First-principles data

With N12-SX, we obtain for B2 CoGa (Pm$\bar{3}$m) a calculated band-gap energy of 0.0 eV.